DFT results

formula, space group, case, method, average nearest-neighbour interatomic distance [Å], mean bond length between the Cd site and its 6 nearest neighbours [Å]
trigonal Cd3STe2, #164, using the Ca3STe2 cell parameters, r²SCAN, 3.047, 3.079